At the DFT (r2SCAN) level, Fr2US4 in I4/mmm shows an E_g (r2SCAN, no SOC) of 0.76 eV.